{"formula": "Hf2BO", "sg": "R-3m", "case": "on the lattice of Hf2CO", "xc": "DFT (LDA)", "electronic DOS in a window of about ±0.2 eV centered on the Fermi energy [states/eV per atom]": 0.287, "average Fermi velocity [10⁵ m/s]": 6.887}
{"formula": "Cu4PdNiSn2", "sg": "Pmm2", "case": "-3% biaxial strain in the (001) plane", "xc": "DFT-PBE", "electronic DOS in a window of about ±0.2 eV centered on the Fermi energy [states/eV per atom]": 0.374}